{"compound": "intermetallic Co₁₃Au₂Ni₁₂", "space_group": "I4/mmm", "system": "far pair", "method": "PET-OMat-S (machine-learned potential)", "E(pair) − E(isolated defects) [eV]": -0.196}
{"compound": "Li₁₂Cu₃Se₂Br₁₃", "space_group": "P1", "system": "close pair", "method": "PBEsol", "remark": "doubtful: the reference from which the result counts may be unsound", "E(pair) − E(isolated defects) [eV]": 0.956}
{"compound": "Hg₂Zn₆SeS₇", "space_group": "P1", "system": "middle pair", "method": "MACE-MPA-0 (machine-learned potential)", "E(pair) − E(isolated defects) [eV]": 0.128}
{"compound": "MnIr5Sn6", "space_group": "P321", "system": "far pair", "method": "HSE06", "remark": "doubtful: it includes the strain energy of another functional's geometry", "E(pair) − E(isolated defects) [eV]": 0.132}
{"compound": "Ti₁₂Al₄C₇P", "space_group": "P3̄m1", "system": "middle pair", "method": "PET-OMat-S (machine-learned potential)", "E(pair) − E(isolated defects) [eV]": 0.194}
{"compound": "Pd2Au16In9", "space_group": "I4mm", "system": "close pair", "method": "SevenNet-0 (machine-learned potential)", "E(pair) − E(isolated defects) [eV]": 0.028}
{"compound": "Ga₁₄Se₇Bi₂Te₁₂", "space_group": "P1", "system": "close pair", "method": "WC", "remark": "doubtful: it includes the strain energy of another functional's geometry", "E(pair) − E(isolated defects) [eV]": -0.196}
{"compound": "TiGa6AlAs8", "space_group": "P1", "system": "far pair", "method": "HSE06", "remark": "doubtful: it includes the strain energy of another functional's geometry", "E(pair) − E(isolated defects) [eV]": 0.561}
{"compound": "Hf10Pd5Pt", "space_group": "P4/mmm", "system": "middle pair", "method": "SevenNet-0 (machine-learned potential)", "E(pair) − E(isolated defects) [eV]": -0.008}
{"compound": "Mg₄Al₂Ta₂SeN₇", "space_group": "P1", "system": "far pair", "method": "rMS-RPBEl", "remark": "doubtful: it includes the strain energy of another functional's geometry", "E(pair) − E(isolated defects) [eV]": -0.905}
{"compound": "Sn₃Ge₆Si₁₄P", "space_group": "P1", "system": "middle pair", "method": "HSE06", "remark": "doubtful: it includes the strain energy of another functional's geometry", "E(pair) − E(isolated defects) [eV]": 0.539}
{"compound": "Sr₄CaB₃PN₅", "space_group": "Pm", "system": "far pair", "method": "BEEF-vdW", "remark": "doubtful: it includes the strain energy of another functional's geometry", "E(pair) − E(isolated defects) [eV]": -1.249}
{"compound": "Pt4NaNi11", "space_group": "Ama2", "system": "far pair", "method": "SevenNet-l3i5 (machine-learned potential)", "E(pair) − E(isolated defects) [eV]": 0.005}
{"compound": "intermetallic Sr₉YAg₄Zn₂", "space_group": "Cm", "system": "far pair", "method": "PET-MAD-S 1.6 (machine-learned potential)", "E(pair) − E(isolated defects) [eV]": -0.016}
{"compound": "Hg₃Zn₅FeSe₉ (mercury zinc iron selenide)", "space_group": "P3", "system": "far pair", "method": "PBEsol", "remark": "doubtful", "E(pair) − E(isolated defects) [eV]": 0.169}
{"compound": "Mn₂₁Au₂C₆ (manganese gold carbide)", "space_group": "R3m", "system": "far pair", "method": "r2SCAN", "remark": "doubtful: it includes the strain energy of another functional's geometry", "E(pair) − E(isolated defects) [eV]": 0.801}
{"compound": "Pt₆Te₇I", "space_group": "R3m", "system": "far pair", "method": "PBEsol", "remark": "doubtful: the reference from which the result counts may be unsound", "E(pair) − E(isolated defects) [eV]": -0.063}
{"compound": "Ga8Al4As2BiSb9", "space_group": "Cm", "system": "far pair", "method": "CAM-B3LYP+SOC", "remark": "doubtful: it includes the strain energy of another functional's geometry", "E(pair) − E(isolated defects) [eV]": -0.072}
{"compound": "HfPb₅O₈ (hafnium lead oxide)", "space_group": "Cccm", "system": "close pair", "method": "PBEsol", "E(pair) − E(isolated defects) [eV]": -0.452}
{"compound": "Hf₆Zn₅CoN₂ (hafnium zinc cobalt nitride)", "space_group": "Cm", "system": "close pair", "method": "LDA", "remark": "doubtful: it includes the strain energy of another functional's geometry", "E(pair) − E(isolated defects) [eV]": 0.014}
{"compound": "Ga₈BiSe₇ (gallium bismuth selenide)", "space_group": "Aem2", "system": "far pair", "method": "r2SCAN+D3(BJ)", "remark": "doubtful: the cell, or its vacuum, may be too small for this result", "E(pair) − E(isolated defects) [eV]": -0.031}
{"compound": "intermetallic Ti₁₁PdIr₄", "space_group": "C2", "system": "middle pair", "method": "HSE06", "remark": "doubtful: it includes the strain energy of another functional's geometry", "E(pair) − E(isolated defects) [eV]": 0.097}
{"compound": "CaHf₅Al₂N₂ (calcium hafnium aluminum nitride)", "space_group": "P1̄", "system": "far pair", "method": "optB88-vdW", "remark": "doubtful: it includes the strain energy of another functional's geometry", "E(pair) − E(isolated defects) [eV]": 0.099}
{"compound": "intermetallic Rh₄LiSn₇", "space_group": "C2/m", "system": "close pair", "method": "HSE06", "remark": "doubtful: it includes the strain energy of another functional's geometry", "E(pair) − E(isolated defects) [eV]": 0.222}